Simulation summary

We ran SevenNet-0 (machine-learned potential) on MgSn3PbSe3Te2 (space group Cm) (remark: doubtful: the cell and its end members may not have kept one structure) and found that its energy of mixing from MgPb4Se3Te2 and MgSn4Se3Te2 in the Cm structure is -2.020 meV/atom. We ran PBE on La4MgOS6 (space group P63mc) and found that its lattice constant a is 9.551 Å and its lattice constant c is 6.841 Å. When a sheet of PtS4Se4Sn2Zr is calculated with PBEsol, the electron affinity is 5.29 eV. We ran PBE on a substitutional iron impurity at the cobalt site (7-fold site) in Co9S8 (space group I4/mmm) (1 in 18) (remark: doubtful) and found that its lattice constant a is 6.923 Å, its lattice constant c is 9.791 Å, its mean distance from the doped site to its 7 nearest neighbours is 2.292 Å and its change in volume per atom is -0.020 %. When TaNb3CN3 (space group P4mm) is calculated with PBE, the density of states within about 0.4 eV of the Fermi level is 0.400 states/eV per atom. When P substituting for O (next to 2 Ti) in Ba3ZrTi2O9 (space group Amm2) (11.1% P) is calculated with r2SCAN+rVV10 (remark: doubtful: the moment doesn't fit the electron count, so bands are partly filled on this k-mesh), the net spin moment of the cell is 0.714 μB and the largest spin moment on one atom is 0.286 μB. We ran r²SCAN on a neutral aluminum-on-lithium antisite defect in Al2LiPt (space group Fm-3m) (32-atom cell, from the pure elements) (remark: doubtful) and found that its defect formation energy is 1.90 eV. When a substitutional lithium impurity at the nickel site (site 5 of 6) in Co3FeMn2Ni6 (space group Pmm2) (8.33% Li) is calculated with PBEsol, the density of states within about 0.4 eV of the Fermi level is 1.115 states/eV per atom, the spin polarisation near the Fermi level is -18.99 %, the net spin moment of the cell is 32.39 μB and the largest spin moment on one atom is 3.139 μB.